Compound, Symmetry, Case, Theory, Remark, Result
Fe₂CoNi, Pmma, -, MACE-MPA-0 (machine-learned potential), -, atomic volume 11.5 Å^3/atom
Mg₂GeSiN₄, P2₁, "B-for-Si substitution, 1 in 4", PBEsol, -, total spin moment per cell 0.999 μB; maximum spin magnetic moment on a single atom 0.170 μB
GaAl3PAs3, Cm, "(010) surface, 8.0 Å film", WC, -, γ_surf 0.80 J m⁻²
Fe₂PtNi, C2/m, "(010) face, 5.4 Å film", PBE, -, γ_surf 2.01 J m⁻²
RuO₂, Pa3̄, "(110) face, 3.4 Å film", r²SCAN, -, electronic DOS in a window of about ±0.2 eV centered on the Fermi energy 0.801 states/eV per atom
Ga4SbP3, P-43m, -, PBE, -, mixing enthalpy with respect to F4̄3m GaP and F4̄3m GaSb 55.44 meV per atom
FeNiSi, Cmcm, -, PET-OMat-S (machine-learned potential), not the ground state, atomic volume 11.0 Å^3/atom
Cs, P6₃/mmc, "(0001) face, 17.6 Å film", r2SCAN+D3(BJ), -, electronic DOS in a window of about ±0.2 eV centered on the Fermi energy 1.195 states/eV per atom